With optB88-vdW, we obtain for a (11-20)-cut slab of LaIrZn (about 11 Å thick, with Ru for the outermost Ir) an E_vac − E_F of 2.86 eV.